* α-cristobalite SiO2(101) slab bearing 4.9 single silanols (≡Si-OH) per square nanometer of surface, band of the bend of OH bonded to Hf and Si (one mode per cell) at the reacting site before the step O-HfCl3* + HCOOH → O-HfCl2(O2CH)* + HCl (earlier: HfCl4 binds at O-H and loses Cl as HCl), in-plane cell area of 1.6 nm²: r2SCAN+rVV10 (remark: such values missed their lab check in r2SCAN+rVV10) harmonic vibrational wavenumber ν̃ 1136 cm^-1, harmonic wavenumber with deuterium substituted for hydrogen 870 cm^-1
* amorphous InGaZnO4 with 6.9 OH per nm², band of the torsion of OH bonded to Ga (mixed with the skeletal bend at Si bonded to four O; Ga-O stretch of O bonded to Ga and Si; 2 modes per cell) at the reacting site after the step O-H* + Si(OEt)4 → O-Si(OEt)3* + EtOH, 1.2 nm² cell: PBEsol (remark: such values missed their lab check in r2SCAN+rVV10; one small patch, and a learned potential made the glass; the product may have lower forms) harmonic vibrational frequency (intensity-weighted average) 602 cm^-1
* Mo(110)-(2×1)-O with O in threefold hollows at half-monolayer coverage, band of the up-and-down vibration of H bonded to three Mo (mixed with the in-plane vibration of H bonded to three Mo; one mode per cell) at the reacting site after the step H2O → OH* + H* (H2O dissociates at a bond to H), in-plane cell area of 1.1 nm²: r2SCAN+rVV10 (remark: such values missed their lab check in r2SCAN+rVV10; the product may have lower forms) harmonic vibrational wavenumber ν̃ 1394 cm^-1, harmonic wavenumber with deuterium substituted for hydrogen 986 cm^-1
* (0001) face of beta-Si3N4 carrying 6.0 NH2 sites and 6.0 NH sites per nm², band of the rock of NH2 bonded to Si (one mode per cell) at the reacting site after the step N-H* + HfCl4 → N-HfCl3* + HCl, in-plane cell area of 1.5 nm²: r2SCAN+rVV10 (remark: such values missed their lab check in r2SCAN+rVV10; the product may have lower forms; less sure, as it couples to atoms that were held) harmonic vibrational wavenumber ν̃ 810 cm^-1, harmonic wavenumber with deuterium substituted for hydrogen 688 cm^-1
* wurtzite GaN [P6_3mc, hexagonal], complex formed by a P atom occupying a N lattice site and interstitial N (P_{N}–N_{i}), charge 0, Cs symmetry, local vibrational mode: the 4th highest of 4, in a phonon gap: r²SCAN (remark: its lab check passed, but had no case like this) ω_harm 352 cm^-1
* otherwise H-covered Si(001)-2×1, band of the rock of BH2 bonded to two Si (one mode per cell) at the reacting site after the step BH3(g) → BH2* + H* (at neighbouring atoms of two dimers in one row (bare Si and bare Si)), 2.4 nm² cell: PBEsol (remark: the product may have lower forms) harmonic vibrational wavenumber ν̃ 548 cm^-1
* cubic (zinc-blende) ZnS(110) with H2S adsorbed two-thirds molecularly and one-third dissociatively as SH and H, at one molecule per surface Zn site, band of the rock of SH2 bonded to Zn (mixed with the wag of SH2 bonded to Zn; the higher in wavenumber of 2 such; one mode per cell) at the reacting site after the step S-H* + HfCl4 → S-HfCl3* + HCl, in-plane cell area of 1.2 nm²: r2SCAN+rVV10 (remark: the product may have lower forms) harmonic vibrational wavenumber ν̃ 638 cm^-1, harmonic wavenumber with deuterium substituted for hydrogen 458 cm^-1
* hydroxylated (001) face of monoclinic-phase HfO2 with bridge-bonded OH at an areal density of 7.6 nm⁻², band of the bend of OH bonded to two Hf (the 3rd highest in wavenumber of 4 such; 4 modes per cell) at the reacting site after the step O-H* + HfCl4 → O-HfCl3* + HCl, in-plane cell area of 1.1 nm²: PBEsol (remark: such values missed their lab check in r2SCAN+rVV10; the product may have lower forms) harmonic vibrational frequency (intensity-weighted average) 769 cm^-1